Crystal  Symmetry  Case  Method  Result
Mg5Y  Cmmm  -  MEAM (force field)  lowest optical phonon at the zone centre (negative if imaginary) 111.0 cm⁻¹
Li3In  Fm-3m  at 3 GPa  DFT (r2SCAN)  lowest optical phonon at the zone centre (negative if imaginary) 229.1 cm⁻¹
NiSi (nickel monosilicide)  #59  -  DFT (r2SCAN)  lowest optical phonon at the zone centre (negative if imaginary) 163.6 cm⁻¹; electron-phonon coupling constant λ 0.147; electrons' mean free path at 300 K 21.17 nm
PbAlHf4  #97  -  DFT (LDA)  lowest optical phonon at the zone centre (negative if imaginary) 35.67 cm⁻¹
Al2NP  Pmc21  -2% biaxial strain in the (010) plane  DFT (r2SCAN)  lowest optical phonon at the zone centre (negative if imaginary) 148.1 cm⁻¹; mean lattice thermal conductivity at 300 K 67.00 W/(m K); mean lattice thermal conductivity at 300 K with a single isotope of each element 67.02 W/(m K)
Pt2Si  I4/mmm  -  DFT (PBEsol)  lowest optical phonon at the zone centre (negative if imaginary) 136.6 cm⁻¹
Al2CuSc3  #123  -  DFT (PBEsol)  lowest optical phonon at the zone centre (negative if imaginary) 99.34 cm⁻¹
Ag2MgSbS4  #121  -  PET-OMat-S (machine-learned potential)  lowest optical phonon at the zone centre (negative if imaginary) 36.60 cm⁻¹
Li2RbSb  #225  -  HSE12  lowest optical phonon at the zone centre (negative if imaginary) 93.33 cm⁻¹
Al2Ga3La  #164  -  MACE-MPA-0 (machine-learned potential)  lowest optical phonon at the zone centre (negative if imaginary) 80.69 cm⁻¹
LuNaSSe  R-3m  -  PET-OMAD-S (machine-learned potential)  lowest optical phonon at the zone centre (negative if imaginary) 51.26 cm⁻¹
CuTi3  #223  in the unit cell of Ti3Au  MACE-MPA-0 (machine-learned potential)  lowest optical phonon at the zone centre (negative if imaginary) 127.5 cm⁻¹
CrMnB2  #38  -  DFT (PBEsol)  lowest optical phonon at the zone centre (negative if imaginary) 281.0 cm⁻¹
ScHAt2  P63/mmc  -  r2SCAN+D3(BJ)  lowest optical phonon at the zone centre (negative if imaginary) 12.01 cm⁻¹
1T-palladium diselenide  #164  under uniaxial strain of +2% in the [0001] direction  DFT (LDA)  lowest optical phonon at the zone centre (negative if imaginary) 119.7 cm⁻¹
KLaS2  P63/mmc  -  DFT (LDA)  lowest optical phonon at the zone centre (negative if imaginary) 40.76 cm⁻¹